DFT results

Crystal, Case, Functional, Remark, Result
amorphous indium-zinc oxide (1:2 In:Zn), "Zn atom (bonded to 4 O; 3.38 Å from the defect) at an O vacancy holding one H (charge +1; as H on metal; the missing O was bonded to 4 Zn; nearest metals Zn at 1.8 Å, Zn at 1.8 Å, Zn at 2.0 Å, Zn at 2.4 Å and Zn at 3.1 Å)", LAK on r2SCAN geometries, such values missed their lab check; a learned potential made the glass, quadrupole coupling C_Q of ⁶⁷Zn -6.1 MHz
amorphous gallium-zinc oxide (1:2 Ga:Zn), "Zn atom (bonded to 5 O at 1.91 to 2.48 Å), defect-free, quenched sample 4", r2SCAN, such values missed their lab check; a learned potential made the glass, quadrupole coupling C_Q of ⁶⁷Zn 33.8 MHz; field-gradient asymmetry η 0.89